Computed values

single Y atom on freestanding pristine monolayer InSe / rev-vdW-DF2 on r2SCAN+rVV10 geometries (remark: not checked against measurements; a trap on the path costs more to leave) / through-sheet diffusion barrier from where the atom lands: 1.17 eV
amorphous SiO2 with a methylated surface, used as a model of SiOCH, having 2.8 Si-CH3 and 1.4 OH per square nanometer, reaction [C2H3O2]* + RuCpEt(CO)2 → [C2H3O2]Ru(C5H5)Et(CO)* + CO (RuCpEt(CO)2 = dicarbonyl(cyclopentadienyl)(ethyl)ruthenium) at a full inhibitor layer of acetic acid (bound by AcOH + OH* → C2H3O2* + H2O; 0.7 per nm²), 1.45 nm² cell, gas at 10 Pa / transition-state theory on r2SCAN+rVV10 (remark: not checked against measurements; an unconfirmed saddle; one patch of a glass that a learned potential made; the slab may have a lower form; with estimated vibrations) / log10 of the pre-exponential factor for the reaction from the adsorbed state in s⁻¹ at 250 °C: 12.4 / log k (base 10, k in s⁻¹) for the surface reaction from the adsorbed state at 250 °C: -11.7
gaseous Ga(allyl)Me2⁻, doublet, anion of: (allyl)dimethylgallium / ωB97X-D3(BJ) / net atomic charge of gallium in the Hirshfeld scheme: 0.07 e / Hirshfeld charge of the allyl group: -0.42 e / charge per CH3 ligand (Hirshfeld): -0.33 e / unpaired spin population on gallium from Hirshfeld analysis: 0.71 / Hirshfeld spin population on the allyl ligand: 0.11 / Hirshfeld fragment spin population per methyl ligand: 0.09
amorphous InGaZnO4 (cooled at 3 K/ps), O atom (of a hydroxyl; neighbours Ga at 1.92 Å (which has 5 O), In at 2.18 Å (5 O); H at 0.971 Å; 0.97 Å from the defect) at interstitial H (charge -1; as a hydroxyl; nearest metals Ga at 2.4 Å, In at 2.7 Å, Ga at 2.7 Å, In at 2.9 Å and Ga at 3.2 Å) / r²SCAN (remark: not checked against measurements; a learned potential made the glass; it may ionize in a larger cell; metals trap two of the electrons, and in HSE06 such forms are almost never as stable as charge +1; without the cell's charged background, about 0.2 eV higher per unit of positive charge; with the core hole its sign may differ) / initial-state O 1s core-level shift (CLS) from the mean O binding energy in the defect-free film: 0.43 eV / O 1s binding energy shift in the initial-state approximation, relative to the same atom without the defect: 0.62 eV
amorphous In-Ga-Zn-O (In:Ga:Zn = 4:2:3), O atom (bonded to 3 In and 1 Ga; 2.78 Å from the defect) at an O vacancy holding one H (charge +1; as H on metal; the missing O was bonded to 3 In and 1 Zn; nearest metals In at 2.1 Å, In at 2.3 Å, Zn at 2.3 Å, In at 2.4 Å and Zn at 3.2 Å) / r²SCAN (remark: such values missed their lab check; a learned potential made the glass) / C_Q (e²qQ/h) of ¹⁷O: 2.04 MHz / EFG asymmetry parameter η: 0.87
single gas-phase pair of neutral Sr and Cs atoms, lowest electronic state found, relative to the separate atoms / scalar-relativistic MP2 (remark: not checked against measurements) / E_int at R = 4.4 Å: 0.052 eV
Y3Ru in Pnma, r2SCAN structure, axes c < a < b / PBEsol / ballistic-limit conductance per cross-sectional area, current crossing the (111) plane: 0.213 ×10¹⁵ S/m²
orthorhombic Sb2Se3 in Pnma, Ga on Sb's site, on the 4c site with 5 Se neighbours at a mean 2.84 Å, in the growth that favours it most, with chemical potentials relative to the elements of -1.02 eV for Ga and 0 eV for Sb / r2SCAN+rVV10 with HSE06 band edges (remark: a lower state may be missing; not checked against measurements) / defect formation energy at the valence band maximum (q = -1): 2.21 eV / defect formation energy at the valence band maximum (q = -2): 3.17 eV
hydroxylated (-111) surface of monoclinic HfO2 with 2.3 terminal and 2.3 bridging OH groups per nm², Hf atom (in C10H10ClHf; bonded to 10 C and Cl, and to O of the surface) of the adsorbed product of the step O-H* + HfCp2Cl2 → O-Hf(C5H5)2Cl* + HCl, coverage 0.76 per nm² / PBEsol ΔSCF on r2SCAN+rVV10 geometries (remark: its lab check passed, but had no case like this; its calibration, in a metal, may not carry over; the product may have lower forms; less sure for a transition metal in a compound) / hafnium 4f7/2 ionisation energy referred to the adsorbate-free surface's vacuum level after calibration against a single measured line: 21.13 eV
the gas-phase reaction TaH(OEt)4 → Ta(OEt)3 + EtOH / CCSD(T)//PBE0-D3(BJ) (remark: not checked against measurements; the saddle lies below the separated products) / one-step enthalpic barrier at 298 K: 226.8 kJ/mol
first transition state in the aqueous cleavage of the Si-Ge bond of SiH2(GeH3)-GeH3 (a cluster model of SiGe) by HF2⁻ with NH4⁺, 3 further explicit waters, etchant at 1 mol/L, its parts already together, associative path; at this point: Si-F forms and 2 H transfers / B3LYP-D4/C-PCM / Si–Ge(leaving group) distance: 2.388 angstrom / magnitude of the imaginary frequency ν‡: 144 1/cm / d(Si–F) of the forming bond: 2.143 angstrom / ∠(forming bond, bond to LG): 86 °
CH3C(C)CHC(CH2)CH2 adsorbed on Ru(10-15) / rev-vdW-DF2 / smallest bond length between C of the adsorbate and Ru of the surface: 2.02 angstrom / smallest bond length between H of the adsorbate and Ru of the surface: 2.00 angstrom / largest C-C bond length inside the adsorbate: 1.51 angstrom / C-H bond length of the adsorbed species: 1.15 angstrom
atomic O adsorbed on hydroxylated MgO(111), with 13.1 bridging OH per nm², coverage 1.09 per nm², reacted: O2H (with OH from the surface, on Mg) / rev-vdW-DF2//r2SCAN+rVV10 (remark: not checked against measurements; other products may be lower) / adsorption energy with surface reaction, referenced to the gas-phase molecule (exothermic negative): -2.34 eV
amorphous TiO2 with 4.1 OH per 100 Å² of surface, bis(tert-butylimido)bis(dimethylamido)molybdenum adsorbed, 1.46 nm² cell / transition-state theory on HSE06-D3(BJ)//r2SCAN+rVV10 (remark: not checked against measurements; one patch of a glass that a learned potential made) / Arrhenius activation energy E_a,des for desorption of the intact molecule, T = 250 °C: 1.64 eV / base-10 logarithm of the rate constant for desorption of the intact molecule in s⁻¹ at 150 °C: 5.0 / base-10 logarithm of the rate constant for desorption of the intact molecule in s⁻¹ at 250 °C: 8.7 / base-10 logarithm of the rate constant for desorption of the intact molecule in s⁻¹ at 350 °C: 11.2 / base-10 logarithm of the rate constant for desorption of the intact molecule in s⁻¹ at 450 °C: 13.0
dissociation of C2H6* into C2H5* and H* on Si-terminated hexagonal MoSi2(10-11) / harmonic transition-state theory on r2SCAN+rVV10//rev-vdW-DF2 (remark: the same calculation in rev-vdW-DF2 missed its lab check on barriers) / lg(k_fwd/s⁻¹) at 200 °C: -2.8 / lg(k_fwd/s⁻¹) at 300 °C: -0.4 / lg(k_fwd/s⁻¹) at 400 °C: 1.2 / log10 of the reverse rate constant in s⁻¹ at 300 °C, per site at unit coverages: -3.7 / reactive sticking coefficient at 300 °C (log10): -12.3
TiSi2(001) (Strukturbericht C54, clean surface), Cl atom (in Cl3Ti; bonded to Ti, and to Ti of the surface; one of 3 alike) of reacted TiCl4 (split into Cl3Ti (on Si and Ti) and Cl (on Ti)), coverage 0.64 per nm² / PBEsol ΔSCF on r2SCAN+rVV10 geometries (remark: its lab check passed, but had no case like this; the thin slab distorts; the surface is metastable, as it has a lower form; other products may be lower) / Cl 2p3/2 binding energy (referenced to the Fermi level, calibrated to one measured line): 199.30 eV
H2O2 adsorbed on a freestanding graphene sheet, coverage 0.77 per nm², intact / rev-vdW-DF2//r2SCAN+rVV10 / adsorption energy, defined as E(adsorbate/surface) − E(surface) − E(free adsorbate): -0.18 eV
AlAs, Au_Al defect / HSE06 / highest stable defect charge state: 1 e / lowest value of q among the stable charge states: -2 e
clean W(110) surface after addition of 1.2 Cl/nm², recoil ejection of Cl from the surface, kick along the outward normal to the Cl atom, which has 3 Cl-W bonds to the surface and is outermost, 0.85 nm² cell at 0 K / RPBE on r2SCAN geometries (remark: the same calculation in r2SCAN missed its lab check on differences between elements' cohesive energies) / vertical dissociation energy for removing a neutral chlorine atom at fixed geometry: 3.73 eV
(CH3)3CN/t-WSi2(112), Si-terminated surface, 1.24 nm² cell / rev-vdW-DF2 (remark: not checked against measurements) / average formation energy per adsorbate at a coverage of 0.8 nm⁻², relative to gas-phase CH4, NH3 and H2: 1.74 eV / average formation energy per adsorbate at a coverage of 1.6 nm⁻², relative to gas-phase CH4, NH3 and H2: 1.77 eV / average formation energy per adsorbate at a coverage of 2.4 nm⁻², relative to gas-phase CH4, NH3 and H2: 1.97 eV / average formation energy per adsorbate at a coverage of 3.2 nm⁻², relative to gas-phase CH4, NH3 and H2: 2.07 eV / average formation energy per adsorbate at a coverage of 4.0 nm⁻², relative to gas-phase CH4, NH3 and H2: 2.48 eV
amorphous Si3N4 with 4.3 NH2 and 4.3 NH per nm², reaction N-H* + Ru(EtCp)(NC4H4) → N-Ru(EtCp)* + pyrrole (Ru(EtCp)(NC4H4) = (ethylcyclopentadienyl)(pyrrolyl)ruthenium) at a full inhibitor layer of acetylacetone (enol) (bound by Hacac + NH2* → C5H7O2* + NH3; 3.4 per nm²), 1.16 nm² cell, gas at 10 Pa / transition-state theory on ωB97M-V//r2SCAN+rVV10 (remark: not checked against measurements; from a constrained structure, not a true saddle; its edge-sharing tetrahedra may be unusually reactive; one patch of a glass that a learned potential made; the slab has a lower form; with estimated vibrations) / Arrhenius activation energy referenced to the adsorbed state at 250 °C: 6.02 eV / log k (base 10, k in s⁻¹) for the surface reaction from the adsorbed state at 250 °C: -45.7 / lg of the reactive collision probability at the surface at 250 °C: -56.7
gaseous LaCl2(NCO)⁺, doublet, cation of: dichloro(isocyanato)lanthanum / ωB97X-D3(BJ) / zero-point vibrational energy: 0.388 eV / ω_min (harmonic): 39 1/cm / highest normal-mode frequency (harmonic): 2215 1/cm
bare Mo(110) surface versus the β-Si3N4(0001) surface with 6.0 OH per nm² and 6.0 NH per nm², initial uptake of MoCl5 after the inhibitor ethanol (100 Pa; a full layer wherever it stays), precursor at 10 Pa / transition-state theory on optB88-vdW//r2SCAN+rVV10 (no better than guessing on published processes) (remark: r2SCAN+rVV10 missed its lab check on sticking probabilities; first steps on ideal surfaces, not a film's selectivity; the limits are for a further step that takes 1 s or no time; the slab has a lower form; this approach missed its lab check on selectivity; uptake on Mo(110) is rough; uptake on hydroxylated Si3N4 may be too high) / lower bound of log10 of the Mo(110)-to-hydroxylated-Si3N4 uptake-rate ratio at 250 °C: 0.0 / upper end of the estimated range of log10 of the Mo(110) versus hydroxylated Si3N4 uptake-rate ratio at 250 °C: 4.1
abstraction SiH4(g) + O(g) → SiH3(g) + OH(g) / transition-state theory with Eckart tunneling on ωB97M-V//ωB97X-D3(BJ) (remark: a structure keeps a stray imaginary mode) / log10 of the ratio of reaction rate to collision rate at 100 °C in the high-pressure limit: -2.2 / log10 of the ratio of reaction rate to collision rate at 200 °C in the high-pressure limit: -2.0 / log10 of the ratio of reaction rate to collision rate at 300 °C in the high-pressure limit: -1.9 / log10 of the ratio of reaction rate to collision rate at 400 °C in the high-pressure limit: -1.8